Calculated properties

With r²SCAN+rVV10, we obtain for Co5 Cu7 (space group Cmmm) (remark: doubtful: it includes the strain energy of another functional's geometry) a formation energy of 0.12 eV per atom.
With DFT-r2SCAN, we obtain for a neutral vacancy on the N sublattice (VN) (next to 2 Al and 4 Sc) in Al2 N6 Sc3 Y1 (space group C2/m) (36-atom supercell, elemental reference states) a formation energy of 3.88 eV.
Calculations on Cu2CdSiS2Se2 (space group P1) with mBJ yield a calculated band gap of 1.42 eV.
With DFT-PBEsol, we obtain for C1 Hf6 N2 (space group P-31m) a formation energy of -1.12 eV per atom.